First-principles data

## tetragonal Ca1 F2 Mg1 S1 [P4mm], lattice parameters set to SrMgSF2 values
DFT-r2SCAN results
computed band gap E_g: 3.79 eV

## trigonal Au1 Ba2 [P-3m1], shear strain of +4.5% between the [11-20] and [0001] directions
DFT-PBEsol results
computed band gap E_g: 0.00 eV

## tetragonal ordered Sn0.1Ge0.3Si0.6 [I-4m2], -2% [110] uniaxial strain
DFT-r2SCAN results
computed band gap E_g: 0.34 eV

## BiAlSb2S6 [R3m]
rVV10 results
computed band gap E_g: 0.66 eV

## Pt2Au3 [R-3m], -1% biaxial strain in the (0001) plane
DFT-r2SCAN results
computed band gap E_g: 0.00 eV

## ZrPdSn [F-43m], +2% biaxial strain in the (111) plane
DFT-HSE06 results
computed band gap E_g: 0.47 eV

## cubic cadmium monoxide (CdO) [Fm-3m], +1.6% (001) biaxial strain
DFT-PBEsol results
computed band gap E_g: 0.00 eV
measured: CdO (Fm-3m): optical gap 2.3 eV (undoped)

## La4Au2Zn3Ag3 [Fmm2]
DFT-HSE06 results
computed band gap E_g: 0.00 eV